r2SCAN+rVV10 predicts that layered hexagonal (held flat) Al0.67Sc0.33N with Y on 4.17% of the cation sites (stress-free, one quasi-random Al30Sc16Y2N48 cell) has a CN_eff(N) of 4.5 and a d_mean(N), bond length of 2.026 Å.
r2SCAN+rVV10 gives Al0.75Sc0.25N (wurtzite), Zr content 18.8% of cation sites, compensating cation vacancies 6.25% of cation sites (zero external stress, random alloy modelled by one Al24Sc12Zr9N48 SQS) a CN_eff(N) of 3.6 and a d_mean(N), bond length of 1.986 Å.
r2SCAN+rVV10 gives wurtzite AlN with 33.3% Zn and 16.7% Ta on the cation sublattice (zero external stress, random alloy modelled by one Al24Zn16Ta8N48 SQS) a CN_eff(N) of 3.8 and a d_mean(N), bond length of 1.939 Å.
r2SCAN+rVV10 gives N-doped tetragonal (P42/nmc) Hf0.5Zr0.5O2 with N on 3.12% of anion sites and charge-compensating O vacancies on 1.56% of O sites (zero external stress, random alloy modelled by one Hf16Zr16O61N2 SQS) a CN_eff(N) of 3.9 and a d_mean(N), bond length of 2.160 Å.
r2SCAN+rVV10 gives cubic zinc-blende Al0.75Sc0.25N with 16.7% of the cations substituted by Gd (zero external stress, random alloy modelled by one Al28Sc12Gd8N48 SQS) a CN_eff(N) of 3.6 and a d_mean(N), bond length of 1.981 Å.
r2SCAN+rVV10 predicts that rs-Al0.75Sc0.25N with 12.5% Ge and 4.17% charge-compensating vacancies on the cation sites (zero external stress, random alloy modelled by one Al28Sc12Ge6N48 SQS) has a CN_eff(N) of 5.5 and a d_mean(N), bond length of 2.069 Å.
r2SCAN+rVV10 gives sphalerite-type AlN with Zn and V occupying 8.33% and 4.17% of the cation sublattice, respectively (zero external stress, random alloy modelled by one Al42Zn4V2N48 SQS) a CN_eff(N) of 3.9 and a d_mean(N), bond length of 1.891 Å.
r2SCAN+rVV10 predicts that sphalerite-type AlN with Ca and Ta occupying 33.3% and 16.7% of the cation sublattice, respectively (zero external stress, random alloy modelled by one Al24Ca16Ta8N48 SQS) has a CN_eff(N) of 3.0 and a d_mean(N), bond length of 1.949 Å.
r2SCAN+rVV10 gives cubic zinc-blende Al0.75Sc0.25N with 12.5% of the cations substituted by Lu (zero external stress, random alloy modelled by one Al30Sc12Lu6N48 SQS) a CN_eff(N) of 3.8 and a d_mean(N), bond length of 1.965 Å.
r2SCAN+rVV10 gives wurtzite-type Al0.67Sc0.33N with gallium substituted on 8.33% of the cation sites ((0001) film, in-plane biaxial strain -3%, a single quasi-random Al28Sc16Ga4N48 configuration) a CN_eff(N) of 3.8 and a d_mean(N), bond length of 1.929 Å.
r2SCAN+rVV10 gives Ca+Ta co-substituted rocksalt GaN (cation-site fractions: 33.3% Ca, 16.7% Ta) (zero external stress, random alloy modelled by one Ga24Ca16Ta8N48 SQS) a CN_eff(N) of 3.9 and a d_mean(N), bond length of 2.097 Å.
r2SCAN+rVV10 gives layered hexagonal (held flat) AlN with Mg on 16.7% of the cation sites and Ta on 8.33% of the cation sites (clamped to the wurtzite phase's (0001) plane at +1% biaxial strain, one quasi-random Al36Mg8Ta4N48 cell) a CN_eff(N) of 3.9 and a d_mean(N), bond length of 1.891 Å.